When tetrakis(tert-butoxo)hafnium adsorbed on a full inhibitor layer of ethanol (bound by EtOH + OH* → C2H5O* + H2O; 5.9 per nm²), less one molecule per cell, on amorphous HfO2 with 6.7 OH per nm² (1.19 nm² cell) is calculated with ωB97M-V//r2SCAN+rVV10 (remark: not checked against measurements; crowded by its periodic images; one patch of a glass that a learned potential made), the molecular E_ads, negative for exothermic adsorption is -1.28 eV.